Computed values

Ga1 Ni2 Pt1 (space group No. 119), (100) slab, 5.6 Å film
functional: DFT-LDA
workfunction: 5.23 eV

In4Sn (space group P4/nbm), (001) surface, 13.1 Å film
functional: r²SCAN
workfunction: 4.01 eV

Ag1 As1 La2 (space group No. 63), (001) slab, 8.8 Å film
functional: HSE
workfunction: 2.94 eV

Ti2FePt (space group P4/mmm), (110) surface, 6.0 Å film
functional: r²SCAN
workfunction: 4.43 eV

Cr8 Rh1 (space group No. 139), (101) slab, 8.1 Å film
functional: GGA-PBEsol
workfunction: 4.14 eV

Ag6 Au5 Ga1 (space group No. 71), (001) slab, 17.9 Å film
functional: r2SCAN+SOC
workfunction: 4.55 eV

Co3 Si2 (space group No. 164), (0001) slab, 9.3 Å film
functional: HSE
workfunction: 4.57 eV

Al3 Co1 Ni3 (space group No. 44), (100) slab, 4.0 Å film
functional: r²SCAN
workfunction: 4.29 eV

Ag1 Au4 Ga2 La1 (space group No. 166), (112̄0) slab, 6.7 Å film
functional: GGA-PBEsol
workfunction: 4.29 eV

VS (space group Pnma), (010) surface, 9.5 Å film
functional: HSE
workfunction: 4.27 eV

Fe8Al3 (space group R-3m), (10-11) surface, 3.4 Å film
functional: GGA-PBEsol
workfunction: 4.15 eV

WHg2TlF6 (space group Immm), (010) surface, 7.8 Å film
functional: rev-vdW-DF2
workfunction: 3.87 eV